Within HSE06 ΔSCF on r2SCAN+rVV10 geometries, a surface Si atom (bonded to 3 N, and to Mo of the adsorbate; 0.1 Å below the adsorbate-free surface's top heavy atom) beside intact adsorbed Mo(CO)6 on bare (0001) face of beta-Si₃N₄ (adsorbed at an areal density of 0.67/nm²) (remark: its lab check passed, but had no case like this; the surface is metastable, as it has a lower form; at best metastable, as a reacted form is lower) is found to have a core-level Si 2p3/2 binding energy (from the vacuum level of the adsorbate-free surface, calibrated to one measured line) of 107.16 eV and a core-level Si 2p3/2 binding-energy shift (relative to the substrate's own line) of 0.34 eV.
A Si atom (in C3H9Si; bonded to 3 C, and to 3 Co of the surface) of the adsorbed product of the step SiHMe3 → SiMe3* + H* on bare Co(0001) (coverage 1.19 per nm²) was studied in r2SCAN ΔSCF on r2SCAN+rVV10 geometries (remark: its lab check passed, but had no case like this; the product may have lower forms), where its core-level Si 2p3/2 binding energy (from the Fermi level, calibrated to one measured line) equals 99.44 eV.
A Si atom (in ClH2Si; bonded to 2 H and Cl, and to O of the surface) of reacted SiH2Cl2 (split into ClH2Si (on O) and Cl (on In)) on uncovered (111) face of In₂O₃ in its bixbyite form (adsorbed at an areal density of 0.56/nm²) was studied in HSE06 ΔSCF on r2SCAN+rVV10 geometries (remark: its lab check passed, but had no case like this; other products may be lower), where its core-level Si 2p3/2 binding energy (from the vacuum level of the adsorbate-free surface, calibrated to one measured line) equals 107.76 eV.
Within r2SCAN ΔSCF on r2SCAN+rVV10 geometries, a Si atom (in Cl5Si2; bonded to 3 Cl and Si) of the adsorbed product of the step O-H* + Si2Cl6 → O-Si(SiCl3)Cl2* + HCl (SiCl3 = trichlorosilyl) on hydroxylated wurtzite ZnO(101̄0), with 3.0 terminal OH, 3.0 bridging OH and 3.0 H₂O per nm² of surface (adsorbed at an areal density of 0.75/nm²) (remark: its lab check passed, but had no case like this; the product may have lower forms) is found to have a core-level Si 2p3/2 binding energy (from the vacuum level of the adsorbate-free surface, calibrated to one measured line) of 107.70 eV.
A surface Si atom (bonded to 3 Si, and to Cu of the adsorbate; 0.1 Å below the adsorbate-free surface's top heavy atom) beside the adsorbed product of the step Si-H* + Cu(hfac)2 → Si-Cu(hfac)* + Hhfac on dimerized Si(100) (2×1) with a monolayer of H, one on each dimer atom (adsorbed at an areal density of 0.85/nm²) was studied in PBEsol ΔSCF on r2SCAN+rVV10 geometries (remark: its lab check passed, but had no case like this; the product may have lower forms), where its core-level Si 2p3/2 binding energy (from the vacuum level of the adsorbate-free surface, calibrated to one measured line) equals 103.97 eV and its core-level Si 2p3/2 binding-energy shift (relative to the substrate's own line) equals -0.02 eV.
Within HSE06 ΔSCF on r2SCAN+rVV10 geometries, a Si atom (bonded to 3 H and Si, and to O and Hf of the surface) of intact adsorbed Si2H6 on bare monoclinic HfO2(001) (coverage 0.95 per nm²) (remark: its lab check passed, but had no case like this; the surface is metastable, as it has a lower form; at best metastable, as a reacted form is lower; a bond of the surface opens) is found to have a core-level Si 2p3/2 binding energy (from the vacuum level of the adsorbate-free surface, calibrated to one measured line) of 107.04 eV.
Within r2SCAN ΔSCF on r2SCAN+rVV10 geometries, a surface Si atom (bonded to O, Si and Ge, and to Cl of the adsorbate; 1.5 Å below the adsorbate-free surface's top heavy atom) beside reacted Cl2 (split into Cl (on Ge) and Cl (on Si)) on Si₀.₅Ge₀.₅(100) surface with OH bound to the Si atom and H to the Ge atom of each dimer, on alternating sides of the row (adsorbed at an areal density of 0.82/nm²) (remark: one random arrangement of the alloy; other products may be lower) is found to have a core-level Si 2p3/2 binding energy (from the vacuum level of the adsorbate-free surface, calibrated to one measured line) of 105.35 eV, a core-level Si 2p3/2 binding-energy shift (relative to the substrate's own line) of 1.71 eV, an initial-state part of the Si 2p3/2 shift (relative to the substrate's own line) of 1.05 eV and a final-state (screening) part of the Si 2p3/2 shift (relative to the substrate's own line) of 0.66 eV.
A Si atom (in C4H11O3Si; bonded to 3 O, and to O of the surface) of the adsorbed product of the step O-Si(OEt)3* + H2O → O-Si(OH)(OEt)2* + EtOH (earlier: Si(OEt)4 binds at O-H and loses OEt as EtOH) on OH-terminated amorphous InGaZnO₄ (6.9 OH nm⁻²) (adsorbed at an areal density of 0.86/nm²) was studied in r2SCAN ΔSCF on r2SCAN+rVV10 geometries (remark: its lab check passed, but had no case like this; one small patch, and a learned potential made the glass; the surface is metastable, as it has a lower form; the product may have lower forms), where its core-level Si 2p3/2 binding energy (from the vacuum level of the adsorbate-free surface, calibrated to one measured line) equals 106.44 eV.